At the HSE06 level, interstitial H in amorphous In-W-O with an In/W atomic ratio of 5/1 (site-averaged) (remark: a learned potential made the glass; probably too shallow; leaves out levels buried in the valence band, so may be too shallow) shows an E$_{KS}$(H, occupied) − E$_C$ at charge state -1 of -2.49 eV. At the HSE06 (relaxed in HSE06) level, interstitial H in amorphous In-Ta-O with an In/Ta atomic ratio of 5/1 (site-averaged) (remark: a learned potential made the glass; probably too shallow; leaves out levels buried in the valence band, so may be too shallow) shows an E$_{KS}$(H, occupied) − E$_C$ at charge state -1 of -2.33 eV.